Computed values

[ωB97X-D3(BJ)] gaseous CrBr4⁺, doublet, cation of: chromium tetrabromide (remark: a ground state's spin is unsure): central atom–ligand distance d(Cr–Br) = 2.167 Å, smallest Br–Cr–Br bond angle = 109 degrees, ∠(Br–Cr–Br)_max = 110 degrees